aqueous-phase reaction of OH⁻ and N(CH₃)₄⁺ with the silicon cluster model SiF₃-SiH₃ that breaks the Si–Si bond, associative mechanism, 3 additional explicit waters, preformed etchant complex at 1 mol/L by ωB97M-V/C-PCM//B3LYP-D4 (remark: this method missed its lab check; no saddle was found, so a constrained structure stands in for it) => activation free energy ΔG‡ from the isolated reactants to TS1 at 25 °C (H transfer with formation of the Si-O bond) 33.7 kJ mol⁻¹
aqueous cleavage of the Ge-Ge bond of GeH2-Ge on an edge of a ten-atom cage cut from germanium and capped with H, as on a (100) face (a cluster model of germanium) by HF2⁻, reactants plus 3 explicit H2O, etchant conc. 1 M, direct non-adduct route by ωB97M-V/C-PCM//B3LYP-D4 (remark: this method missed its lab check; no saddle was found, so a constrained structure stands in for it) => TS1 free energy relative to the separate reactants at 25 °C (Ge-F forms, Ge-Ge breaks, 2 H transfers) 137.3 kJ mol⁻¹
the aqueous cleavage of the Si-O bond of Si(OH)3-OHf(OH)3 (a cluster model of a silicate of Hf) by water (helped by H3PO4), 3 further explicit waters, etchant at 1 mol/L, associative path by PBE0-D3(BJ)/SMD//B3LYP-D4 (remark: this method missed its lab check; in ωB97M-V/SMD it lies below a neighboring minimum, so is no barrier from that side; includes the metal's uptake of water; the metal may hold too few waters; forms with a further bridge, which can be much lower, were left out) => G(TS1) − ΣG(isolated reactants) at 25 °C (Si–O bond formation and 2 H transfers) 5.6 kJ mol⁻¹, ΔG(isolated reactants → transition state 2) for cleavage of the Si–O bond at 25 °C 11.0 kJ mol⁻¹
wet-etch step in which aqueous NH₂OH, reacting through its O, breaks the Sn-O bond of Sn(OH)₃-OSn(OH)₃ (cluster model for SnO₂), 3 additional explicit water molecules, 1 M etchant, pathway in which the metal first binds the incoming group by ωB97M-V/C-PCM//B3LYP-D4 (remark: this method missed its lab check; includes the metal's uptake of water; the metal may hold too few waters; forms with a further bridge, which can be much lower, were left out) => activation free energy ΔG‡ from the isolated reactants to TS1 at 25 °C (H transfer with formation of the Sn-O bond) -89.3 kJ mol⁻¹, ΔG(separated reactants → intermediate) at 25 °C, with the bond still intact and a new ligand other than water on the metal -113.4 kJ mol⁻¹, ΔG(isolated reactants → transition state 2) for cleavage of the Sn–O bond at 25 °C -74.9 kJ mol⁻¹, Gibbs energy ΔG of the post-reactive complex relative to the reactants at infinite separation (25 °C) -75.2 kJ mol⁻¹
H₃PO₄ attack on a SiF₃-OSiH₃ cluster representing SiO₂ with Si–O bond rupture in aqueous medium, 1 extra explicit H2O, 1 M etchant, associative mechanism by ωB97M-V/C-PCM//B3LYP-D4 (remark: this method missed its lab check; in ωB97M-V/SMD it lies below a neighboring minimum, so is no barrier from that side) => ΔG‡(TS1) vs. separated reactants (Si–O formation, 25 °C) 25.5 kJ mol⁻¹, Gibbs energy ΔG of transition state 3 (hydrogen transfer step) with respect to infinitely separated reactants at 25 °C 33.1 kJ mol⁻¹
two-HF pathway for Zr–O cleavage in the Zr(OH)₃-OZr(OH)₃ model of ZrO₂ in aqueous solution, via initial addition of the incoming ligand to the metal, 1 M etchant as a preformed complex, 3 added explicit waters by r2SCAN-D4/SMD//B3LYP-D4 (remark: this method missed its lab check; includes the metal's uptake of water; the metal may hold too few waters; forms with a further bridge, which can be much lower, were left out) => ΔG‡(TS1) vs. separated reactants (Zr–F formation, 25 °C) -67.7 kJ mol⁻¹, ΔG(IM2) relative to isolated reactants (bond unbroken, new metal-bound group other than H₂O, T = 25 °C) -129.4 kJ mol⁻¹, relative Gibbs energy of the third transition state (Zr-F bond formation, 25 °C, separated reactants = 0) -94.7 kJ mol⁻¹, ΔG(separated reactants → Int3, 25 °C) with the bond unbroken and a new metal-bound group other than H₂O -172.0 kJ mol⁻¹
the aqueous cleavage of the Si-O bond of Si(OH)3-OH by water, 4 further explicit waters, in pure water, associative path by ωB97M-V/C-PCM//B3LYP-D4 (remark: this method missed its lab check; in ωB97M-V/SMD it lies below a neighboring minimum, so is no barrier from that side) => activation free energy ΔG‡ from the isolated reactants to TS1 at 25 °C (H transfer with formation of the Si-O bond) 89.3 kJ mol⁻¹, Gibbs free energy of TS2 (2 H transfers) relative to the separated reactants at 25 °C 96.7 kJ mol⁻¹
HCl attack on an In(OH)F(H₂O)-NHIn(OH)₂(H₂O) cluster representing InN with In–N bond rupture in aqueous medium, via initial addition of the incoming ligand to the metal, 1 M etchant as a preformed complex, 3 added explicit waters by LC-ωPBE-D3(BJ)/SMD//B3LYP-D4 (remark: this method missed its lab check; the vibrations don't confirm a saddle; includes the metal's uptake of water; the metal may hold too few waters; forms with a further bridge, which can be much lower, were left out) => ΔG‡(TS1) vs. separated reactants (In–Cl formation, 25 °C) -59.5 kJ mol⁻¹
the aqueous cleavage of the Y-O bond of Y(OH)2(H2O)-OSi(OH)3 (a cluster model of a silicate of Y) by HF, 3 further explicit waters, etchant at 1 mol/L, a path on which the metal first binds the new group by ωB97M-V/SMD//B3LYP-D4 (remark: this method missed its lab check; includes the metal's uptake of water; the metal may hold too few waters; forms with a further bridge, which can be much lower, were left out) => ΔG‡(TS1) vs. separated reactants (Y–F formation, 25 °C) -65.2 kJ mol⁻¹, ΔG(separated reactants → intermediate) at 25 °C, with the bond still intact and a new ligand other than water on the metal -97.9 kJ mol⁻¹, ΔG(isolated reactants → transition state 2) for cleavage of the Y–O bond at 25 °C -61.7 kJ mol⁻¹
H₃O⁺-assisted cleavage of the Si–N bond of Si(NH₂)F₂-N(SiH₃)₂ (a Si3N4 model cluster) by H₃PO₄ in water, associative mechanism, 3 additional explicit waters, preformed etchant complex at 1 mol/L by ωB97M-V/SMD//B3LYP-D4 (remark: this method missed its lab check; no saddle was found, so a constrained structure stands in for it) => ΔG‡(TS1) vs. separated reactants (Si–O formation, 25 °C) 13.0 kJ mol⁻¹
the aqueous cleavage of the In-As bond of In(OH)2(H2O)-AsH2 (a cluster model of InAs) by OH⁻, 2 further explicit waters, etchant at 1 mol/L, hydrolysis by LC-ωPBE-D3(BJ)/SMD//B3LYP-D4 (remark: this method missed its lab check; no saddle was found, so a constrained structure stands in for it; includes the metal's uptake of water; the metal may hold too few waters) => ΔG‡ of the first step (concerted In–O formation and In–As cleavage) measured from the separated reactants at 25 °C 60.8 kJ mol⁻¹
the aqueous cleavage of the Ge-N bond of GeF3-NHGe(OH)3 (a cluster model of the oxidised surface of a nitride of Ge) by OH⁻, 3 further explicit waters, etchant at 1 mol/L, associative path by LC-ωPBE-D3(BJ)/SMD//B3LYP-D4 (remark: this method missed its lab check; no saddle was found, so a constrained structure stands in for it) => ΔG‡(TS1) vs. separated reactants (Ge–O formation, 25 °C) 5.6 kJ mol⁻¹